Simulation summary

Task: estimate the optB88-vdW//rev-vdW-DF2 result for cyclo[C(CH2CH3)CH2CH2CH2CH2]* → cyclo[C(CH2CH3)CH2CH2CH2CH]* + H* on Al/Ni-terminated NiAl(110) (remark: the same calculation in rev-vdW-DF2 missed its lab check).
Answer: forward barrier E_a,fwd, referenced to the adsorbed reactant 0.36 eV

Q: What does PBEsol give for V on Ir's site at the 1/2⟨110⟩ edge dislocation in Ir [Fm-3m] (Burgers vector 1/2⟨110⟩, line along ⟨112⟩, glide plane (111), one defect per 9.4 Å of line) (remark: the same calculation in r2SCAN missed its lab check in other metals)?
A: The E_b to the dislocation, positive if attractive is 0.25 eV.

Q: What does HSE06 give for an O vacancy near the interface of amorphous HfO2 on amorphous InGaZnO4 (1.5 Å into the amorphous HfO2 from interface 2, total charge 0, reaction: the O vacancy + H2 → 2 H on its cations) (remark: one path at one site in one model; the reactants have a lower arrangement; not checked against measurements)?
A: The energy of the initial state with respect to the neutral site plus free H2 is 0.80 eV.

Q: What does ωB97X-V give for the product complex of the gas-phase ligand exchange MoOF4 + AlCl3 → MoOClF3 + AlCl2F (singlet)?
A: The r_F–Al (extra reactant–reactant bond) is 1.81 Å, the Mayer bond index of the additional F–Al bond joining the two reactants is 0.59 and the net Hirshfeld charge on the first reactant moiety is 0.02 e.

Task: estimate the r2SCAN result for polar orthorhombic (Pca21) HfO2 with Ca on 3.12% of the cation sites and compensating vacancies on 1.56% of the O sites ((111) film at -1% biaxial strain, one quasi-random Hf31CaO63 cell, single domain, axis 1 the long one and 3 along the polarization as counted from fluorite) (remark: not checked against measurements).
Answer: elastic modulus C44 94 GPa, elastic modulus C55 90 GPa and elastic modulus C66 129 GPa

Task: estimate the r2SCAN result for LiNbO3 [No. 161] (LiNbO3-type structure, in tension along [10-11], other stresses relaxed) (remark: the structure may change to another form before the highest stress; past the first instability in r2SCAN).
Answer: relative change in volume ΔV/V_0 under 22.5% tensile strain 18.6 %

Q: What does vdW-DF2 give for atomic nitrogen on Ru(0001) precovered with a monolayer of H at fcc hollow sites (coverage 0.99 per nm², reacted: NH (with H from the surface, on Ru)) (remark: not checked against measurements; other products may be lower)?
A: The reactive adsorption energy from the gas (negative if exothermic) is -5.31 eV.

Task: estimate the r2SCAN result for the (21-34) twin boundary in WC-type TaN (remark: not checked against measurements).
Answer: work of separation of the perfect crystal along the grain boundary planes 6.72 J m-2

Task: estimate the ωB97M-V//ωB97X-D3(BJ) result for the metathesis reaction SiH3N(CH3)2 + AlCl3 → SiH2ClN(CH3)2 + AlHCl2 in the gas phase (remark: not checked against measurements; the saddle lies below the separated products).
Answer: ΔH‡(298 K) relative to separated reactants on the singlet surface 20.2 kJ/mol

Task: estimate the ωB97X-D3(BJ) result for gaseous SiCl2(NCO)⁺ (singlet, cation of: dichloro(isocyanato)silicon).
Answer: Hirshfeld charge q(Si) 0.70 e, per-atom Cl Hirshfeld charge 0.11 e and Hirshfeld charge on the isocyanato ligand 0.07 e

Task: estimate the r2SCAN result for a Zn atom (bonded to 4 O at 1.86 to 2.05 Å) in amorphous InZnO_x (In/Zn = 1/1) (defect-free, quenched sample 1) (remark: such values missed their lab check; a learned potential made the glass).
Answer: nuclear quadrupole coupling constant C_Q of ⁶⁷Zn -18.3 MHz and EFG tensor asymmetry 0.84

Task: estimate the r²SCAN+rVV10 result for ZrCp(NMe2)3 adsorbed on bare TiN(100) (coverage 0.86 per nm², intact).
Answer: net atoms-in-molecules (Bader) charge on the adsorbate -0.39 e and ΔΦ_ads -0.29 eV